Simulation summary

At the r²SCAN on HSE06 geometries level, a complex of a substitutional Al impurity and a Fe interstitial defect in diamond cubic Si (charge +1, spin 2, about Cs symmetry, nucleus: Si with 4 Si at 2.36 to 2.41 Å and 1 Fe at 2.73 Å, 2.73 Å from the atom with the most spin) (remark: the isotropic part lacks core polarization) shows an isotropic part of the ²⁹Si hyperfine tensor of -6.52 MHz and an axial component b of the ²⁹Si hyperfine tensor (A∥ = a + 2b) of -1.33 MHz.
At the DD-PBE0 on HSE06 geometries level, a Cu dopant on a Si site in 4H-SiC in #186 (4H polytype, charge -2, spin 1/2, on the hexagonal site of Si, about Cs symmetry, nucleus: Si with 4 C at 1.81 to 1.91 Å, 3.06 Å from the atom with the most spin, mean of 2 alike) (remark: the isotropic part lacks core polarization) shows an isotropic part of the ²⁹Si hyperfine tensor of -10.3 MHz and an axial component b of the ²⁹Si hyperfine tensor (A∥ = a + 2b) of -0.79 MHz.
At the PBEsol on HSE06 geometries level, F on O's site next to P on Si's site in α-quartz SiO2 in P3221 (charge -1, spin 1/2, about C1 symmetry, nucleus: Si with 3 O at 1.67 to 1.71 Å, 1 F at 1.69 Å and 1 P at 2.47 Å, 2.47 Å from the atom with the most spin) (remark: this charge is never the stable one; the isotropic part lacks core polarization) shows an isotropic part of the ²⁹Si hyperfine tensor of -529 MHz and an axial component b of the ²⁹Si hyperfine tensor (A∥ = a + 2b) of -23.8 MHz.
At the r²SCAN on HSE06 geometries level, the Ge self-interstitial in zinc-blende SiGe (an ordered alloy, charge +1, spin 1/2, about Cs symmetry, nucleus: Si with 2 Si at 2.44 Å and 4 Ge at 2.47 to 2.62 Å, part of the defect and with the most spin) (remark: this charge is never the stable one; the isotropic part lacks core polarization) shows an isotropic part of the ²⁹Si hyperfine tensor of -124 MHz and an axial component b of the ²⁹Si hyperfine tensor (A∥ = a + 2b) of -36.5 MHz.
According to DD-PBE0 on HSE06 geometries, a complex of a Si-on-N antisite and a N vacancy defect in β-Si3N4 (charge +1, spin 1/2, on the N site with 3 Si at a mean 1.73 Å and the N site with 3 Si at a mean 1.74 Å, about C1 symmetry, nucleus: Si with 2 N at 1.79 to 1.82 Å and 1 Si at 2.22 Å, 2.62 Å from the atom with the most spin) (remark: the isotropic part lacks core polarization) has an isotropic part of the ²⁹Si hyperfine tensor of 66.4 MHz and an axial component b of the ²⁹Si hyperfine tensor (A∥ = a + 2b) of -11.6 MHz.